Simulation summary

We ran PET-OMat-S (machine-learned potential) on a neutral vacancy on the Te sublattice (next to 4 Ag and 2 Bi) in Ag<sub>3</sub>BiTe<sub>4</sub> in C2/m (24 atoms per supercell, pure elements as reference) and found that its defect formation energy is 0.80 eV.
When a neutral Sb vacancy (3-fold site) in Sb4Se3 in R-3m (28-atom cell, Sb-rich) is calculated with r2SCAN+D3(BJ), the defect formation energy is 1.83 eV.